Calculated properties

At the r²SCAN level, 2H-ScCuO2 shows a static dielectric constant of 12.5.